Simulation summary

When neutral P on the N site in Ga2AlN2P [Imm2, #44] (30-atom cell) is calculated with DFT (PBEsol), the theoretical largest eigenvalue gap in the neighborhood of the Fermi level is 0.320 eV and the theoretical E_gap (HOMO-LUMO) is 0.320 eV.
When the neutral C vacancy in Y2CN2O2 [P6_3/mmc, #194] (42-atom cell) is calculated with BLYP, the theoretical largest eigenvalue gap in the neighborhood of the Fermi level is 2.695 eV and the theoretical E_gap (HOMO-LUMO) is 0.960 eV.
We ran HISS on the MgCd2ZnO4 (010) surface [C2/m, #12] (7.9 Å film) and found that its E_vac − E_VBM is 5.68 eV.
When the HfTiBi (010) surface [Pnma, #62] (7.6 Å film) is calculated with HSE06 hybrid DFT, the theoretical bandgap is 0.00 eV.
We ran r²SCAN+rVV10 on neutral interstitial F in Ac2ZnMnO6 [C2/m, #12] (30-atom cell) and found that its net spin magnetization integrated over the cell is 8 Bohr magnetons and its largest local magnetic moment (spin contribution) is 2.602 Bohr magnetons.
When I replacing Cl in TlHClBr [Cm, #8] (1 in 8) is calculated with HSE06 hybrid DFT, the theoretical largest eigenvalue gap in the neighborhood of the Fermi level is 4.087 eV and the theoretical E_gap (HOMO-LUMO) is 4.087 eV.
We ran r²SCAN-L on the Ru2RhCoAl4 (11-20) surface [R3m, #160] (10.4 Å film) (remark: doubtful: it includes the strain energy of another functional's geometry) and found that its specific surface energy is 2.24 J/m².
We ran HISS on Pt substituting for Ag (next to 8 Ag, 2 Al and 2 In) in Ag6InAl [P4/mmm] (1 in 24) and found that its DOS within ~0.4 eV of EF is 0.266 states/eV per atom.